First-principles data

| Compound | Symmetry | System | Method | Result |
|---|---|---|---|---|
| HfTiS2Se2 | C2/m | - | rVV10 | minimum optical phonon frequency ω_min at the Γ point (imaginary modes negative) -103.7 1/cm |
| Ag2HfSe3 | Imm2 | - | rev-vdW-DF2 | minimum optical phonon frequency ω_min at the Γ point (imaginary modes negative) 25.80 1/cm |
| Mg2Si | Fm-3m | uniaxial strain ∥ [001]: +1.2% | DFT (LDA) | minimum optical phonon frequency ω_min at the Γ point (imaginary modes negative) 263.8 1/cm |
| In2Te5 | I4/m | -4.5% biaxial strain in the (001) plane, other dimensions held | DFT (r2SCAN) | minimum optical phonon frequency ω_min at the Γ point (imaginary modes negative) 43.73 1/cm; mean clamped-ion dielectric constant 13.79; n∞ (orientational average) 3.714 |
| K3F2Br | Immm | uniaxial strain ∥ [100]: +4.5% | SevenNet-0 (machine-learned potential) | minimum optical phonon frequency ω_min at the Γ point (imaginary modes negative) 42.97 1/cm |
| BeCd4S2Se3 | Imm2 | - | PET-OMat-S (machine-learned potential) | minimum optical phonon frequency ω_min at the Γ point (imaginary modes negative) 33.22 1/cm |
| MgHg2Zn2Se5 | I-4m2 | - | MACE-MPA-0 (machine-learned potential) | minimum optical phonon frequency ω_min at the Γ point (imaginary modes negative) 21.99 1/cm |
| TeAsCl | P63mc | -2.4% uniaxial strain along [1-100] | r2SCAN+D3(BJ) | minimum optical phonon frequency ω_min at the Γ point (imaginary modes negative) 24.12 1/cm |
| YScO4 | Cm | at 9 GPa | hybrid DFT (HSE06) | minimum optical phonon frequency ω_min at the Γ point (imaginary modes negative) 175.4 1/cm |
| InGaSeTe | P3m1 | -1% biaxial strain in the (0001) plane | MACE-MPA-0+D3(BJ) (machine-learned potential) | minimum optical phonon frequency ω_min at the Γ point (imaginary modes negative) 16.85 1/cm |
| AgZn2GaO4 | I-42m | - | DFT-PBEsol | minimum optical phonon frequency ω_min at the Γ point (imaginary modes negative) 55.73 1/cm |
| ScZrCoZn | P4mm | strained +4.5% in shear between [001] and [100] | DFT-PBEsol | minimum optical phonon frequency ω_min at the Γ point (imaginary modes negative) 114.7 1/cm |